Within HSE06, a neutral Ag-on-Ni antisite in Ni$_{2}$AgZnF$_{8}$ (Cmmm) (24-atom cell, from the pure elements) (remark: not the ground state; doubtful: it includes the strain energy of another functional's geometry) is found to have an E$_{f}$ of 4.3 eV.
Cu2ZnSnO4 (C2/m) was studied in HSE06, where its theoretical max. energy gap near E$_{F}$ equals 1.819 eV and its theoretical energy gap between occupied and unoccupied states equals 1.819 eV.
RuRh$_{3}$ (I4/mmm) was studied in r2SCAN+rVV10 (remark: doubtful: it includes the strain energy of another functional's geometry), where its ΔE$_{f}$ equals 0.0 eV per atom.
Within LDA, a neutral Ni-on-Co antisite in CoNiW2P4 (P-3m1) (32-atom cell) is found to have an electronic density of states near the Fermi level (within about 0.4 eV) of 0.324 states/eV per atom.